Calculated properties

## monoclinic HfO2(001) on amorphous SiO2, Hf atom (bonded to 6 O at 2.04 to 2.17 Å; 2.2 Å from the defect's centre; 6.2 Å into the monoclinic HfO2 from the other interface) at an O vacancy (charge +1; spin moment 1 μB; 5.9 Å into the monoclinic HfO2 from the interface) in a stack
HSE06 ΔSCF results
remark: atoms' shifts narrowly missed their lab check; one small model of the interface; the mean of any spin-split line; includes a move of the unpaired electrons, which photoemission may not show; the frozen core made Hf's shifts 21% too large in test molecules
Hf 4f core-level shift relative to the mean binding energy inside the defect-free monoclinic HfO2: 0.04 eV

## the reaction Co(acac)2* → Co(CH3C(O)CHC(CH2)O)(acac)* + H* on Si-terminated CoSi2(111) precovered with 2.7 acac per nm², 1.49 nm² cell, acac: acetylacetonate
harmonic transition-state theory on rev-vdW-DF2 results
remark: this method missed its lab check on clean surfaces' barriers; an adsorbed state may be short-lived; the barrier may be far too high, as the path may not begin at the reactant's lowest pose; the surface itself rearranges; the layer rearranges into a higher form than its reference, and a lower one may exist; the search may have missed a lower arrangement of the layer; may be too fast, as any rise to the separated fragments isn't counted
200 °C forward rate constant, log10(k/s⁻¹): -6.3
300 °C forward rate constant, log10(k/s⁻¹): -3.0
400 °C forward rate constant, log10(k/s⁻¹): -0.7

## Ge(111), with one H on each top Ge atom, ordered monolayer of the alkyne C12H5F17 (Ge-H* + R-C≡CH → Ge-CH=CHR*, R = 1H,1H,2H,2H-perfluorodecyl), 3.61 molecules per nm², 2 per cell
r2SCAN+rVV10 on rev-vdW-DF2 geometries results
remark: not checked against measurements
reaction energy per molecule relative to the uncoated surface and gas-phase molecules (negative = favorable): -2.80 eV

## α-cristobalite SiO2(101) surface with 4.9 single silanols/nm², etch step (*NH)SiF3 + H2O(g) → *NH2 + SiF3(OH)(g) (H2O breaking the last Si-N back bond), 1.63 nm² cell
rev-vdW-DF2//r2SCAN+rVV10 results
remark: not checked against measurements; the reference surface relaxed to a lower form
reactant adsorption energy (negative if bound): -0.62 eV
overall reaction energy (isolated reactants to isolated products): 0.01 eV
ΔE_r for the most favorable site identified (isolated reactants → isolated products): -0.22 eV
reaction energy ΔE_r (free reactants to adsorbed products, desorption excluded): -0.97 eV

## unfunctionalized AlN(10-10), ordered monolayer of the phosphonic acid C12H11O3P (R-PO(OH)2 → RPO3H* + H*, R = biphenyl-4-yl, H* on a surface anion), 4.32 molecules per nm², 2 per cell
rev-vdW-DF2 results
remark: this kind of calculation missed its lab check; such tilts were far too large; protons moved, so the layer isn't quite the equation's product; the molecules pull a cation off the surface, and may etch it
average inclination of the tails to the substrate normal: 16.5 °

## the gas-phase ion-pair formation e⁻ + NiH(iPr-amd) → Ni(iPr-amd)⁺ + H⁻ + e⁻, iPr-amd: N,N'-diisopropylacetamidinato
ωB97M-V//ωB97X-D3(BJ) results
remark: not checked against measurements
thermochemical threshold at 0 K: 8.14 eV

## the aqueous oxidation of the Si-Si bond of Si(SiH3)3-SiH3 (a cluster model of silicon) by H2O2 with NH3, 3 further explicit waters, etchant at 1 mol/L, its parts already together, multistep oxidation
r2SCAN-D4/SMD//B3LYP-D4 results
remark: this method missed its lab check; the change with temperature is unreliable
log10 of the per-bond transition state theory rate in s⁻¹ at 80 °C with 1 M preformed etchant complex: 2.4

## amorphous In-Ga mixed oxide with a molar In-to-Ga ratio of 2:1, O atom (bonded to 1 In and 2 Ga; to 2 In and 2 Ga without the defect; 3.88 Å from the defect) at an O vacancy (charge 0; the missing O was bonded to 1 In and 2 Ga; nearest metals In at 1.5 Å, Ga at 1.9 Å, In at 3.2 Å, Ga at 3.2 Å and Ga at 3.4 Å)
HSE06 on r2SCAN geometries results
remark: such values missed their lab check; a learned potential made the glass; includes a lasting rearrangement of the glass
¹⁷O quadrupolar coupling constant C_Q: 4.71 MHz

## In substituting for P near the interface between Al2O3 and In-terminated InP(001), 4.7 Å into the InP from interface 2, the lower cation-terminated (001) face of InP against Al2O3, at a site bonded to 4 In
DFT-HSE06 results
remark: one site in one model; a metastable level; includes a wider rearrangement of the stack; not converged with the cell's size; this method missed its lab check
Fermi level position above the InP VBM where the stable charge state changes between +3 and +1: 0.48 eV

## interstitial H near the interface of amorphous Al2O3 on monolayer MoS2, 0.4 Å into the amorphous Al2O3 from interface 1, bonded to 1 O at charge +1, bonded to 1 S at charge -1
r2SCAN+rVV10 results
remark: one site in one model; one charge is only metastable; the same calculation in HSE06 missed its lab check
CTL (+1/-1) referenced to the VBM of single-layer MoS2: 2.39 eV

## excess boron atom in a-Ti35Al15N50, in one cell, at the highest saddle of the easiest endless path, with nearby atoms N 1.37, Ti 2.00, Ti 2.06, Ti 2.18, Ti 2.40 Å away, without zero-point energy
DFT-r2SCAN results
remark: not checked against measurements; a most stable site has a host atom moved to another place, and a lower one may have been missed; for H in metallic glasses such barriers are mostly above the measured ones; a learned potential made the glass
activation energy for diffusion: 2.86 eV

## MgO, He_i, in the lowest form on its migration path
DFT-r2SCAN results
remark: not checked against measurements
relaxation volume ΔV_rel of the 0 charge state: 6.6 Å3

## antipolar orthorhombic (Pbca) Hf0.5Zr0.5O2 with La on 6.25% of the cation sites and P on 6.25% of the cation sites, stress-free, one quasi-random Hf14Zr14La2P2O64 cell
r2SCAN+rVV10 results
remark: not checked against measurements
computed E_gap (counting any defect levels): 3.99 eV

## Si-Si bond oxidation by H2O2 in water (silicon cluster model Si(SiH3)(OH)2-SiH3), 2 further explicit waters, etchant at 1 mol/L, multistep oxidation
ωB97M-V/SMD//B3LYP-D4 results
remark: this method missed its lab check
electronic energy of the post-reaction complex with respect to the separated reactants: -588.2 kJ/mol

## heavily doped ZnTe (F-43m) with 1.56% substitution of Zn by Al ([Al] = 2.8×10²⁰ cm⁻³), periodic array of neutral dopants, at the undoped r2SCAN+rVV10 lattice, no spin-orbit coupling
DFT-r2SCAN results
remark: not checked against measurements
valence-band shift ΔE_v relative to the undoped crystal, aligned at the host cores: -0.024 eV
spectral weight retained by the valence band edge: 98 %
VBM weight on Al: 0.1 %
energy shift of the bottom of the conduction band on doping, with the cores of the host atoms lined up: -0.042 eV
unfolded spectral weight of the conduction band minimum: 96 %
percentage contribution of aluminum to the conduction band minimum (CBM): 2.4 %

## C in Fd-3m, Li on C's site, charge 0, spin 3/2, about C3v symmetry, nucleus: C with 4 C at 1.53 to 1.55 Å, 2.33 Å from the atom with the most spin, mean of 3 alike
r2SCAN on HSE06 geometries results
remark: in a test radical the isotropic part was over 25% off the all-electron value
carbon-13 contact hyperfine coupling: 12.4 MHz
dipolar part of the ¹³C hyperfine interaction, (A∥ − A_iso)/2: 2.15 MHz

## surface step SiH3CH3(ads) → CH3(ads) + SiH3(ads) on Co/Si-terminated CoSi(100) with a preadsorbed Cl coverage of 8.5 nm⁻², 1.17 nm² cell
RPBE//rev-vdW-DF2 results
remark: the saddle has no imaginary mode on a rigid slab; the layer rearranges into a higher form than its reference, and a lower one may exist; it binds differently on the clean surface; the clean surface's value is doubtful
transition-state destabilisation relative to the clean surface, both energies referenced to the gas (positive = less stable): 3.57 eV

## bare β-Si3N4 (0001) surface, C atom (in C2F2; bonded to F and C, and to N of the surface) of reacted hexafluorobutadiene (split into C2F3 (on N and Si), C2F2 (on N and Si) and F (on Si)), coverage 0.67 per nm²
r2SCAN ΔSCF on r2SCAN+rVV10 geometries results
remark: its lab check passed, but had no case like this; the surface is metastable, as it has a lower form; other products may be lower
C 1s binding energy (referenced to the vacuum level of the adsorbate-free surface, calibrated to one measured line): 293.21 eV

## amorphous In-Ga mixed oxide with a molar In-to-Ga ratio of 1:2, Ga atom (bonded to 5 O; to 4 O without the defect; 3.84 Å from the defect) at interstitial H (charge -1; as a hydroxyl; nearest metals Ga at 2.4 Å, In at 2.8 Å, Ga at 2.9 Å, Ga at 3.1 Å and Ga at 3.4 Å)
LAK on r2SCAN geometries results
remark: such values missed their lab check; a learned potential made the glass; metals trap two of the electrons, and in HSE06 such forms are almost never as stable as charge +1
⁷¹Ga quadrupolar coupling constant C_Q: -27.7 MHz

## 4H-SiC, defect pair of a silicon vacancy defect and vanadium on the silicon site, in its lowest form at each charge
DFT-HSE06 results
remark: the spin is unsure; not checked against measurements
V_rel (q = -3, E_F = VBM): 7.2 Å3
relaxation volume for q = -3, E_F at the CBM: 6.0 Å3
dΔE_f/dε for (001) in-plane biaxial strain (positive in tension), q = -3, ε_F = 0 at the VBM: -172 meV/%
lowest slope of formation energy vs. tensile strain among defect orientations, uniaxial stress along [100], charge -3, Fermi level at the valence band maximum: -95 meV/%
maximum strain derivative of the defect formation energy over orientations, uniaxial tension along [100], charge state -3, Fermi level at the VBM: -52 meV/%

## an O dangling bond (backed by one Si) near the interface of SiO2 on Si0.75Ge0.25(110) strained to Si, 5.7 Å into the amorphous SiO2 from interface 1, total charge 0, reaction: O-H + H′2 → O-H′ + HH′
r2SCAN + transition-state theory with a kT/h prefactor results
remark: one path at one site in one model; the same calculation in HSE06 missed its lab check
log10(k_forward [s⁻¹]), ZPE included, at 125 °C: -21.1
log10(k_forward [s⁻¹]), ZPE included, at 400 °C: -6.9
log10 of the backward rate constant in s⁻¹, including ZPE correction, at 125 °C: -21.1
log10 of the backward rate constant in s⁻¹, including ZPE correction, at 400 °C: -6.9

## added Rh atom in a-Si2N2O, mean over cells' lowest sites
r2SCAN+rVV10 on r2SCAN geometries results
remark: not checked against measurements; a learned potential made the glass; the guest binds to a flaw of the glass in some cells; inside a band
trap level E_t − E_v (+2/+3): -1.17 eV

## the aqueous cleavage of the Si-Ge bond of SiH2(GeH3)-GeH3 (a cluster model of SiGe) by water, 2 further explicit waters, in pure water, direct path with no adduct
ωB97M-V/SMD//B3LYP-D4 results
remark: this method missed its lab check; rough, as its top isn't a saddle; ωB97M-V's barriers for Ge and SiGe are far above those from measured etch rates
gas-phase electronic contribution to ΔG‡ at 25 °C: 249.7 kJ/mol
implicit solvation contribution to the free energy barrier at 25 °C: -165.6 kJ/mol
zero-point energy contribution to the Gibbs free energy of activation at 25 °C: 1.7 kJ/mol
ΔH_therm contribution to ΔG‡(25 °C): -1.7 kJ/mol
−TΔS‡ at 25 °C: 42.6 kJ/mol

## gaseous RhO2, name: rhodium dioxide
binary-encounter-Bethe (BEB) theory on G0W0 levels//ωB97X-D3(BJ) results
remark: not checked against measurements
k_ion (Maxwellian electrons, k_BT = 2 eV): 1.3e-16 m³/s
k_ion (Maxwellian electrons, k_BT = 3 eV): 1.2e-15 m³/s
k_ion (Maxwellian electrons, k_BT = 5 eV): 9e-15 m³/s
k_ion (Maxwellian electrons, k_BT = 10 eV): 5e-14 m³/s